First-principles data

r2SCAN+rVV10 gives the reaction Nb-O + HF → Nb-F + H-O of one molecule with one Nb-O bond in amorphous Nb2O5 (at one 1.88 Å bond picked for a low product, with the attacked Nb bonded to 5 O, and the leaving O to 2 Nb at an angle of 99° to the bond, in the product) (remark: a learned potential made the glass; other bonds change too; the molecule splits at another bond first; the attacked bond doesn't fully break) a d(Nb–O) between the attacked and leaving atoms of 2.12 Å, a distance from the molecule-derived F to the attacked Nb site of 1.98 Å, a d(F_molecule–H_transferred) of 2.22 Å and a leaving O–transferred H separation of 1.01 Å.